DFT results

Compound & System & Functional & Remark & Result \\
\hline
α-cristobalite SiO$_{2}$(101) surface with 4.9 single silanol groups per nm² & band of the O-H stretch of OH bonded to Si (one mode per cell) at the reacting site after the step O-H* + Mo(NtBu)2(NMe2)2 → O-Mo(NtBu)2(NMe2)* + HNMe2, 1.6 nm² supercell & r²SCAN+rVV10 & such values missed their lab check in r2SCAN+rVV10; the product may have lower forms & harmonic vibrational wavenumber ν̃ 3776 cm^-1; anharmonic vibrational frequency in the Morse approximation 3586 cm^-1; harmonic frequency with H replaced by D 2750 cm^-1 \\
otherwise clean Si(001)-2×1 & band of the bend of GeH bonded to three Si (4 modes per cell) at the reacting site before the step H* + H* → H2(g) (at neighbouring atoms of two dimers in one row (Ge-H and Ge-H)), 2.4 nm² cell & rev-vdW-DF2 & - & intensity-weighted mean harmonic frequency 538 cm^-1 \\